DFT results

We ran PBEsol on 2H-copper gallium oxide and found that its a-axis length is 2.974 angstrom, its c-axis length is 11.43 angstrom, its mass density is 6.271 g cm⁻³ and its average nearest-neighbor distance is 1.882 angstrom. As measured, CuGaO2 (R-3m) has a density of 6.034 g/cm³ (X-ray).
We ran r2SCAN on HfSiC2 [P-4m2] (-2% biaxial strain in the (001) plane) and found that its a-axis length is 3.234 angstrom, its c-axis length is 4.874 angstrom, its mass density is 7.511 g cm⁻³, its average nearest-neighbor distance is 1.979 angstrom, its minimum first-shell distance around Si is 1.928 angstrom and its longest Si bond length in the first coordination shell is 1.928 angstrom.
When tetragonal yttrium dicarbide [I4/mmm] is calculated with r2SCAN, the a-axis length is 3.676 angstrom, the c-axis length is 6.185 angstrom, the mass density is 4.488 g cm⁻³, the average nearest-neighbor distance is 1.677 angstrom, the minimum first-shell distance around Y is 2.446 angstrom and the longest Y bond length in the first coordination shell is 2.678 angstrom. Experiment gives YC2 (I4/mmm) a = 3.664, c = 6.169 Å (CaC2 type, 297 K, neutron diffraction) and a density of 4.528 g/cm³ (CaC2 type).
We ran PBEsol on tetragonal palladium oxide (under an applied pressure of 15 GPa) and found that its a-axis length is 2.923 angstrom, its c-axis length is 5.347 angstrom, its mass density is 8.900 g cm⁻³, its average nearest-neighbor distance is 1.981 angstrom, its minimum first-shell distance around O is 1.981 angstrom and its longest O bond length in the first coordination shell is 1.981 angstrom. Experiment gives PdO (P42/mmc) at ambient pressure a density of 8.31 g/cm³. Experiment gives PdO (tetragonal, P42/mmc) at ambient pressure a = 3.047, c = 5.343 Å (293 K).
When akimotoite (MgSiO3) [R-3] (at 3 GPa) is calculated with PBEsol, the a-axis length is 4.729 angstrom, the c-axis length is 13.49 angstrom, the mass density is 3.829 g cm⁻³, the average nearest-neighbor distance is 1.810 angstrom, the minimum first-shell distance around Mg is 1.985 angstrom and the longest Mg bond length in the first coordination shell is 2.157 angstrom. In the lab, MgSiO3 (ilmenite type, R-3) at ambient pressure shows a = 4.728, c = 13.559 Å. In the lab, MgSiO3 (ilmenite, R-3) at ambient pressure shows a density of 3.8 g/cm³ (298 K).
When Sn₂GeSi [P4̄m2] is calculated with r2SCAN, the a-axis length is 4.294 angstrom, the c-axis length is 6.061 angstrom, the mass density is 5.026 g cm⁻³, the average nearest-neighbor distance is 2.620 angstrom, the minimum first-shell distance around Ge is 2.643 angstrom and the longest Ge bond length in the first coordination shell is 2.643 angstrom.
When SnGeSSe [R3m] (biaxially strained by -1.5% in the (0001) plane) is calculated with PBEsol, the a-axis length is 3.919 angstrom, the c-axis length is 20.27 angstrom, the mass density is 5.586 g cm⁻³, the average nearest-neighbor distance is 2.705 angstrom, the minimum first-shell distance around Sn is 2.733 angstrom and the longest Sn bond length in the first coordination shell is 3.079 angstrom.
When Co₂ScSi₂ [I4/mmm] is calculated with PBEsol, the a-axis length is 3.729 angstrom, the c-axis length is 9.531 angstrom, the mass density is 5.487 g cm⁻³, the average nearest-neighbor distance is 2.352 angstrom and the average distance from Sc to its 16 nearest neighbors is 2.958 angstrom.
When rutile tin dioxide (initially in the rutile phase) is calculated with PBEsol, the a-axis length is 4.773 angstrom, the c-axis length is 3.217 angstrom, the mass density is 6.830 g cm⁻³, the average nearest-neighbor distance is 2.067 angstrom and the shortest distance between tin and a neighbouring atom is 2.067 angstrom. When it is measured, a = 4.74, c = 3.19 Å (rutile) and the density is 7 g/cm³ (cassiterite, synthetic).
We ran PBEsol on Al₂TaTi [P4/mmm] and found that its a-axis length is 2.804 angstrom, its c-axis length is 8.171 angstrom, its mass density is 7.309 g cm⁻³ and its average nearest-neighbor distance is 2.804 angstrom.
We ran PBEsol on wurtzite CdSe [P63mc] and found that its a-axis length is 4.307 angstrom, its c-axis length is 7.030 angstrom, its mass density is 5.628 g cm⁻³, its average nearest-neighbor distance is 2.636 angstrom, its minimum first-shell distance around Cd is 2.636 angstrom and its longest Cd bond length in the first coordination shell is 2.641 angstrom. Measurements on it find a = 6.05 Å and a density of 5.67 g/cm³ (hexagonal).
We ran PBEsol on zinc telluride and found that its a-axis length is 6.064 angstrom, its mass density is 5.747 g cm⁻³, its average nearest-neighbor distance is 2.626 angstrom, its minimum first-shell distance around Te is 2.626 angstrom and its longest Te bond length in the first coordination shell is 2.626 angstrom. Measurements on ZnTe (F-43m) find a = 6.104 Å (cubic, 300 K) and a density of 5.64 g/cm³ (zincblende).